1. C5H11NO2 in P21/c: r²SCAN+D3(BJ) (remark: doubtful: two programs disagree under rVV10) electron band mass 1.96 m0
2. LiLa2FeO6 in R-3, +1.5% uniaxial strain along [0001], other dimensions held: DFT-HSE06 (remark: not the ground state) electron band mass 1.59 m0
3. AlIn₅P₆ in Pm, ε_biax = +2.25% in the (010) plane: DFT-HSE06 electron band mass 0.10 m0
4. ordered In₀.₁₂₅Ga₀.₆₂₅Al₀.₂₅As in C2, P = 3 GPa: DFT-r2SCAN electron band mass 0.11 m0
5. CsGeO₆I in P312: DFT-r2SCAN electron band mass 0.61 m0
6. Al₂LuLaO₆ in P4/mmm: DFT-PBEsol electron band mass 0.49 m0
7. Cs4Ag2PAs in Amm2, +1.6% biaxial strain in the (100) plane, other dimensions held: DFT-r2SCAN (remark: doubtful) electron band mass 0.42 m0
8. Mg6GeO8 in Fm-3m, -0.8% biaxial strain in the (001) plane: mTASK electron band mass 0.43 m0
9. GeBi₂Te₄ in R3̄m, uniaxially strained by -3.6% along [112̄0]: mBJ electron band mass 0.14 m0
10. Mg3Cd2S2Te3 in Cm: DFT-r2SCAN electron band mass 0.20 m0
11. WSe₂ in P6̄m2, ε_biax = +1.5% in the (0001) plane: rev-vdW-DF2 electron band mass 0.56 m0
12. 2H-BaNiO3 in P63/mmc: DFT-r2SCAN electron band mass 1.48 m0
13. ZnCd₂PbSe₄ in Cm: SCAN+rVV10 electron band mass 0.19 m0
14. ZnSe in P4₂/mnm, +1.5% biaxial strain in (100), no Poisson relaxation: DFT (LDA) electron band mass 0.09 m0 [lab value: unstrained ZnSe (zincblende, F-43m): electron mass 0.17 m_e (300 K, density-of-states)]
15. Pb₂CaTe₃ in Immm, uniaxially strained by -0.5% along [010]: DFT-PBEsol electron band mass 0.15 m0
16. PtK₂I₆ in P4/mnc: GLLB-SC (remark: doubtful) electron band mass 0.74 m0